Calculated properties

1. wurtzite AlN in P63mc, Li on Al's site next to Ti on Al's site, charge 0, spin 1/2, about Cs symmetry, nucleus: N with 3 Al at 1.82 to 1.84 Å and 1 Li at 1.94 Å, 3.33 Å from the atom with the most spin, mean of 2 alike: hybrid DFT (HSE06) (remark: the sign means little, as η is near 1) ¹⁴N quadrupole coupling constant e²qQ/h -0.53 MHz, EFG asymmetry (Vxx − Vyy)/Vzz 0.99
2. a Ga vacancy near the interface of pseudomorphic Al0.25Ga0.75N on GaN(0001), 1.0 Å into the GaN from interface 1, the Ga face, (0001), of GaN against Al0.25Ga0.75N, at a site bonded to 4 N: TASK (remark: one site in one model; the same calculation in HSE06 missed its lab check) (0/-1) charge transition level above the VBM of GaN 0.88 eV, (-1/-2) charge transition level above the VBM of GaN 1.31 eV, (-2/-3) charge transition level above the VBM of GaN 1.73 eV
3. RhSi in Pnma, neutral Rh vacancy: RPBE on r2SCAN geometries (remark: not checked against measurements) formation energy referenced to bulk Rh 2.72 eV
4. isolated Zn atom on Ru(0001) precovered with 1 ML of fcc-site H: transition-state theory on rev-vdW-DF2 with r2SCAN+rVV10's prefactor (remark: the same calculation in r2SCAN+rVV10 missed its lab check on barriers; only a scale, as the barrier is under 3 kT) jump rate per path along the easiest diffusion direction at 250 °C 8.2e+11 s⁻¹, jump rate per path along the easiest diffusion direction at 400 °C 1.3e+12 s⁻¹
5. HCOOH(ads) on Rh(211) with an initial acetylacetonate coverage of 1.7 per nm², 1.78 nm² cell, acac: acetylacetonate: rev-vdW-DF2 (remark: this method missed its lab check on clean surfaces) surface binding energy of the adsorbate, Eb (negative if bound) -0.94 eV
6. rhombohedral AlLaO₃ in R-3c, interstitial Ag atom, using elemental reference phases for the atomic chemical potentials: rev-vdW-DF2 with HSE06 band edges (remark: a lower state may be missing; not checked against measurements) formation energy (EF = Eg/2) 8.04 eV, thermodynamically stable charge state at EF = E_VBM + Eg/2 1 e
7. MoO₂Br₂* → MoOBr₂* + O* on Si-terminated tetragonal MoSi₂(112) with 12.1 O/nm² preadsorbed, 1.24 nm² of surface per periodic cell: harmonic transition-state theory on RPBE//rev-vdW-DF2 (remark: the layer has a lower arrangement that the search missed; the surface itself rearranges; may include a further rebuilding of the surface; any barrier to entering the layer is left out; only an estimate, as no saddle converged; may be too fast, as any rise to the separated fragments isn't counted) log10 of the reactive sticking probability at 300 °C, assuming no blocking by the layer -14.4
8. Mn-for-Ti substitutional defect at the coincidence heterointerface between C54 TiSi₂(001) and Si-terminated 3C-SiC(111), one solute atom in 0.59 nm², cells matched 3:7 at the surfaces, in-plane twist 10.7°, SiC strains 1.6% and 1%, abc setting ordered shortest to longest: RPBE (remark: the same calculation in r2SCAN missed its lab check; an idealized interface, with no sites tried inside the SiC; includes a transfer of charge that parted faces wouldn't have) Rice-Wang change in cleavage work per impurity atom (negative when embrittling), impurity left on the SiC side of the cleaved interface 1.17 eV
9. ZrSiO₄ in I4₁/amd, vacancy–N complex (V_O–N_O), charge +2, spin 1/2, about Cs symmetry, nucleus: Zr with 6 O at 2.05 to 2.33 Å and 1 N at 2.23 Å, 2.23 Å from the atom with the most spin: DD-PBE0 on HSE06 geometries ⁹¹Zr quadrupole coupling constant CQ -56.5 MHz, Voronoi atomic spin population ρ -0.008 electrons
10. amorphous In-Zn oxide (In:Zn = 1:3), Zn atom (bonded to 4 O at 1.85 to 2.19 Å), defect-free, quenched sample 6: DFT (r2SCAN) (remark: such values missed their lab check; a learned potential made the glass; the sign means little, as η is near 1) ⁶⁷Zn NQCC (C_Q) 28.7 MHz, electric-field-gradient (EFG) asymmetry η 0.97
11. gaseous TiClI, name: chloroiodotitanium: binary-encounter-Bethe (BEB) theory on G0W0 levels//ωB97X-D3(BJ) (remark: not checked against measurements) electron-impact total ionization cross section (TICS) at 10 eV 0.0891 Å², electron-impact total ionization cross section (TICS) at 12 eV 1.18 Å², electron-impact total ionization cross section (TICS) at 15 eV 3.67 Å², electron-impact total ionization cross section (TICS) at 20 eV 6.91 Å², electron-impact total ionization cross section (TICS) at 30 eV 10.6 Å², electron-impact total ionization cross section (TICS) at 50 eV 12.8 Å²
12. SiO₂ on Si₀.₇₅Ge₀.₂₅(110) biaxially strained to the Si lattice constant, O atom (bonded to 2 Si at 1.62 Å with an angle of 141°; 2.0 Å from the defect's centre; 1.8 Å into the amorphous SiO2 from the interface) at a Si dangling bond (backed by two O and one Si) with added F (charge 0; 1.7 Å into the amorphous SiO2 from the interface) in a stack: r2SCAN ΔSCF on HSE06 geometries (remark: atoms' shifts narrowly missed their lab check; one small model of the interface) O 1s XPS peak shift toward higher binding energy from the average position inside the amorphous SiO₂ before the defect is introduced -0.43 eV
13. bare GaAs(110), C atom (bonded to O and 2 C) of intact adsorbed hexafluoroacetylacetone (enol), coverage 0.74 per nm²: PBEsol ΔSCF on r2SCAN+rVV10 geometries (remark: not checked against measurements; less sure, as electrons probably drifted into a level that the hole pulls down) chemical shift in C 1s binding energy against C bonded to O and 2 C in gaseous 1,1,1,5,5,5-hexafluoro-2,4-pentanedione (bonds of 1.23, 1.43 and 1.54 Å to heavy atoms) -3.18 eV
14. polar o-phase (Pca21) Hf₀.₅Zr₀.₅O₂ (100) film with 6 layers of metal ions and vacuum on both sides, clean slab, polar axis along c, alternating Hf/Zr layers, in-plane lattice constants optimized, areas and face polarity labels taken from the as-cut slab: HSE06 on r2SCAN+rVV10 geometries (remark: not checked against measurements; the film left that phase as it relaxed, and what it became depends on the search; the k-mesh can miss a band edge) EA of the positively polarized surface 3.13 eV, EA (negative polar face) 3.12 eV
15. gallium zinc oxide (amorphous, 1 Ga per 1 Zn), Ga atom (with a share of the trapped electrons; neighbours O at 1.84, 1.91 and 2.04 Å; nearest metal Zn at 2.41 Å; 4.08 Å from the defect) at interstitial H (charge -1; as a hydroxyl; nearest metals Zn at 2.2 Å, Ga at 2.5 Å, Zn at 2.5 Å, Zn at 2.7 Å and Ga at 3.0 Å): DFT (r2SCAN) (remark: such values missed their lab check; a learned potential made the glass; metals trap two of the electrons) ⁷¹Ga quadrupole coupling constant (C_Q) -26.2 MHz, electric-field-gradient (EFG) asymmetry η 0.88
16. Co in P6₃/mmc, uniaxial tension along [0001] superimposed on a constant hydrostatic pressure of 4 GPa, other stress components relaxed, stress and strain relative to the hydrostatic state: DFT (PBEsol) minimum phonon frequency over q-points commensurate with a small supercell at a tensile strain of 7.5% (excluding acoustic modes at Γ, imaginary given as negative) 2.76 THz, minimum phonon frequency over q-points commensurate with a small supercell at a tensile strain of 10% (excluding acoustic modes at Γ, imaginary given as negative) 1.32 THz
17. amorphous InGaZnO_x (In/Ga/Zn molar ratio 1/4/1), In atom (bonded to 5 O and 1 H; to 6 O without the defect; 1.87 Å from the defect) at interstitial H (charge -1; as H on metal; nearest metals Zn at 1.8 Å, In at 1.9 Å, Ga at 2.9 Å, Zn at 2.9 Å and In at 3.1 Å): DFT (r2SCAN) (remark: such values missed their lab check, which had only other elements; a learned potential made the glass; usually not the lowest form at this charge) indium-115 quadrupolar coupling C_Q -203 MHz, electric-field-gradient (EFG) asymmetry η 0.76
18. β-Ga₂O₃, Ti–Ca complex (Ti_Ga–Ca_Ga), charge +1, spin 1/2, on the Ga site with 6 O at a mean 2.00 Å and the Ga site with 6 O at a mean 2.00 Å, about C1 symmetry, nucleus: Ga with 4 O at 1.80 to 1.91 Å, 1.91 Å from the atom with the most spin: r2SCAN on HSE06 geometries (remark: the isotropic part lacks core polarization; in a test radical the isotropic part was over 25% off the all-electron value) A_iso(⁶⁹Ga) -74.0 MHz, ⁶⁹Ga anisotropic hyperfine parameter b (A∥ = a + 2b) 1.55 MHz
19. As at the Σ11 (332)[1-10] symmetric tilt grain boundary in bcc Mo, Γ = 1/0.93 atoms/nm²: DFT (r2SCAN) (remark: only its sign was checked against measurements) ΔW_sep per solute atom (Rice-Wang), solute at the most stable site of either fracture surface, negative for embrittlement -2.00 eV, solute-induced change in work of separation, with the solute at its most stable site on either fracture surface -0.34 J m-2
20. indium zinc oxide (amorphous, 2 In per 1 Zn), In atom (bonded to 5 O at 2.05 to 2.28 Å), melt-quench model no. 3, without defects: HSE06 on r2SCAN geometries (remark: such values missed their lab check, which had only other elements; a learned potential made the glass) indium-115 quadrupolar coupling C_Q -196 MHz
21. Ta₄N₅ in I4/m, Ca incorporated on the Ta sublattice, Δμi ≤ 0 and vacancy E_f ≥ 0 as the only bounds on the rich limits, no limits from other compounds: DFT (r2SCAN) (remark: not checked against measurements) solution energy of Ca under Ta-rich conditions, relative to bulk Ca 0.40 eV, solution energy of Ca under N-rich conditions, relative to bulk Ca -1.56 eV
22. amorphous InGaZnO_x (In/Ga/Zn molar ratio 3/2/1), O atom (bonded to 1 In and 2 Ga; 2.38 Å from the defect) at interstitial H (charge -1; as a hydroxyl; nearest metals In at 2.6 Å, Ga at 2.6 Å, In at 2.6 Å, In at 2.6 Å and Ga at 2.9 Å): LAK on r2SCAN geometries (remark: such values missed their lab check; a learned potential made the glass; it may ionize in a larger cell; metals trap two of the electrons, and in HSE06 such forms are almost never as stable as charge +1) ¹⁷O NMR quadrupolar coupling parameter C_Q 3.80 MHz
23. C3≡Si• dangling bond near the SiO₂/4H-SiC polar-face interfaces, model 3, 0.6 Å into the 4H-SiC from interface 1, the Si face, (0001), of 4H-SiC against SiO2, total charge 0, reaction: Si• + H2O → Si-OH + H: DFT (r2SCAN) (remark: one path at one site in one model; the released atom ends up bonded, not free; the top is that of the reactants' approach, before the bond breaks; only H's modes are counted, with one too many at the saddle; not checked against measurements) zero-point energy contribution to the forward reaction barrier for hydrogen (¹H) 0.002 eV, ΔZPE of the forward barrier for D 0.001 eV, ΔZPE of the reverse barrier with hydrogen 0.092 eV, zero-point correction to the reverse barrier with deuterium 0.065 eV, zero-point vibrational energy (ZPVE) correction to the energy of reaction, with H -0.090 eV, difference in zero-point energy between products and reactants, with deuterium -0.064 eV
24. F diffusion along the Σ5 (001) twist grain boundary in bcc W: RPBE (remark: the same calculation in r2SCAN missed its lab check) energy of substitutional F relative to the lowest-energy F configuration there 0.30 eV, energy of the F interstitial relative to the lowest-energy F configuration there 0.00 eV
25. c-Si, Fe–Au complex (Feᵢ–Au_Si), charge +1, spin 1, about Cs symmetry, nucleus: Si with 4 Si at 2.34 to 2.40 Å and 1 Fe at 2.57 Å, 2.57 Å from the atom with the most spin: hybrid DFT (HSE06) (remark: may be spin-contaminated) Voronoi atomic spin population ρ 0.013 electrons, PAW-sphere s spin population of the atom 0.003 electrons, PAW-sphere p spin population of the atom 0.015 electrons, d-projected spin magnetization within the atom's PAW sphere -0.006 electrons
26. second intermediate in the aqueous cleavage of the Si-Si bond of SiF3-SiH2CH3 (a cluster model of carbon-doped silicon) by OH⁻, 3 further explicit waters, etchant at 1 mol/L, associative path; at this point: with the bond broken and a new group on the center: ωB97M-V/SMD//B3LYP-D4 intrinsic atomic orbital (IAO) charge on the Si center 2.11 e, leaving Si atom charge (IAO) -0.01 e, WBI(Si–O, new bond) 0.90
27. indium gallium oxide (amorphous, 2 In per 1 Ga), O atom (bonded to 2 In and 1 Ga; 2.98 Å from the defect) at interstitial H (charge +1; as a hydroxyl; nearest metals In at 2.6 Å, In at 2.6 Å, In at 2.8 Å, Ga at 2.8 Å and Ga at 3.0 Å): HSE06 on r2SCAN geometries (remark: such values missed their lab check; a learned potential made the glass) ¹⁷O NMR quadrupolar coupling parameter C_Q 4.56 MHz
28. substrate-free HfO₂ film 6 cation layers thick, cut parallel to the (101) plane of the tetragonal P42/nmc crystal, indexed on a 3.6 × 3.6 × 5.2 Å cell, with 2 H2O taken up on each face, doped with 2 N for O and 1 O vacancy per 45 Å² cell, dopants in the middle layers: r2SCAN+rVV10 (remark: not checked against measurements; sensitive to the arrangement of H; its sign can depend on which middle layer the dopants took) change with doping in E_vac(high) − E_vac(low), with high and low denoting the faces as ranked before doping 0.49 eV
29. bare Ag(111), ordered monolayer of the phosphonic acid C12H11O3P (R-PO(OH)2 → RPO3H* + ½ H2, R = biphenyl-4-yl), 3.47 molecules per nm², 1 per cell: r2SCAN+rVV10 on rev-vdW-DF2 geometries (remark: this kind of calculation missed its lab check; such changes were mostly too negative) work function shift ΔΦ on coating -0.60 eV
30. antiparallel bilayer of GaSe-type AlSe on HfSe2 in AbC CbbC stacking, site order bottom to top, uppercase = anion, coherently strained layers: HSE06-D3(BJ) on r2SCAN+rVV10 geometries (remark: not checked against measurements) dipole potential step (upper vacuum relative to lower vacuum) 83.7 mV
31. a single Mg adatom on Fe(100): transition-state theory on RPBE (remark: the same calculation in r2SCAN+rVV10 missed its lab check on barriers) jump rate per path along the easiest diffusion direction at 25 °C 3.8e+08 s⁻¹, jump rate per path along the easiest diffusion direction at 100 °C 2.4e+09 s⁻¹, jump rate per path along the easiest diffusion direction at 250 °C 1.9e+10 s⁻¹, jump rate per path along the easiest diffusion direction at 400 °C 6.1e+10 s⁻¹
32. indium zinc oxide (amorphous, 5 In per 1 Zn), In atom (bonded to 5 O; 3.42 Å from the defect) at an O vacancy (charge +2; the missing O was bonded to 3 In and 1 Zn; nearest metals Zn at 2.1 Å, In at 2.4 Å, In at 2.5 Å, In at 2.6 Å and In at 3.1 Å): LAK on r2SCAN geometries (remark: such values missed their lab check, which had only other elements; a learned potential made the glass) indium-115 quadrupolar coupling C_Q 281 MHz